Calculated properties

gaseous Ni(dmap)2, 10 Pa in 100 Pa of N2, dmap: 1-dimethylamino-2-propoxide | unimolecular rate theory on r2SCAN-D4//PBE0-D3(BJ) (remark: the same calculation in ωB97M-V missed its lab check on main-group rates; faster routes may be missing; the fastest channel needs a change of spin, so may be far slower; a ground state's spin is unsure) | log10 of the summed rate of all one-step unimolecular decomposition pathways in s⁻¹ at 100 °C: -10.4 | log10 of the summed rate of all one-step unimolecular decomposition pathways in s⁻¹ at 200 °C: -3.3 | log10 of the summed rate of all one-step unimolecular decomposition pathways in s⁻¹ at 300 °C: 0.2 | log10 of the summed rate of all one-step unimolecular decomposition pathways in s⁻¹ at 400 °C: 2.5 | T_dec (total one-step unimolecular decomposition rate = 0.01 s⁻¹): 230 °C
gaseous AlH2(CH2CHCH2), 10 Pa in 100 Pa of N2 | unimolecular rate theory on PBE0-D3(BJ) (remark: the same calculation in ωB97M-V missed its lab check on main-group rates) | log10 of the summed rate of all one-step unimolecular decomposition pathways in s⁻¹ at 100 °C: -4.0 | log10 of the summed rate of all one-step unimolecular decomposition pathways in s⁻¹ at 200 °C: -0.3 | log10 of the summed rate of all one-step unimolecular decomposition pathways in s⁻¹ at 300 °C: 2.0 | log10 of the summed rate of all one-step unimolecular decomposition pathways in s⁻¹ at 400 °C: 3.5 | T_dec (total one-step unimolecular decomposition rate = 0.01 s⁻¹): 145 °C
gaseous cyclo[CH2CH2CH2CH2CHCH], partial pressure 10 Pa in 100 Pa of N₂ | unimolecular rate theory on ωB97M-V//PBE0-D3(BJ) (remark: this method missed its lab check on main-group rates; faster routes may be missing) | log10 of the summed rate of all one-step unimolecular decomposition pathways in s⁻¹ at 100 °C: -23.9 | log10 of the summed rate of all one-step unimolecular decomposition pathways in s⁻¹ at 200 °C: -16.1 | log10 of the summed rate of all one-step unimolecular decomposition pathways in s⁻¹ at 300 °C: -11.0 | log10 of the summed rate of all one-step unimolecular decomposition pathways in s⁻¹ at 400 °C: -7.4 | T_dec (total one-step unimolecular decomposition rate = 0.01 s⁻¹): 635 °C
gaseous SiHBr3, partial pressure 10 Pa in 100 Pa of N₂ | unimolecular rate theory on ωB97M-V//PBE0-D3(BJ) (remark: this method missed its lab check on main-group rates) | log10 of the summed rate of all one-step unimolecular decomposition pathways in s⁻¹ at 100 °C: -22.7 | log10 of the summed rate of all one-step unimolecular decomposition pathways in s⁻¹ at 200 °C: -15.0 | log10 of the summed rate of all one-step unimolecular decomposition pathways in s⁻¹ at 300 °C: -10.0 | log10 of the summed rate of all one-step unimolecular decomposition pathways in s⁻¹ at 400 °C: -6.6 | T_dec (total one-step unimolecular decomposition rate = 0.01 s⁻¹): 615 °C